PtSe2(0001) [P-3m1] deposited on SrIn2O4(100) [Pnma] was studied in r2SCAN+rVV10 (remark: this method failed a lab check: work of separation), where its work of separation equals 0.61 J/m².
Within r2SCAN+rVV10, Cmcm NiB(110) on P21/c HfO2(111) (remark: this method failed a lab check: work of separation) is found to have a work of separation of 1.35 J/m².
Within r2SCAN+rVV10, Re(0001) on Ta2C(01−11) (anti-CdI2 structure) is found to have a work of separation of 4.66 J/m², a work of adhesion (at most twice the metal's surface energy) of 4.66 J/m², a contact angle of 63 degrees and a spacing of 2.09 Å.
PbTe(100) [Fm-3m] deposited on BaSe3(001) [P-42_1m] was studied in r2SCAN+rVV10, where its work of separation equals 0.31 J/m², its shortest distance across equals 2.99 Å and its interface dipole equals -0.32 eV.